Computed values

mBEEF run on K₂Li₂TiS₄ (No. 1) finished: 50th-percentile optical transition energy = 5.735 eV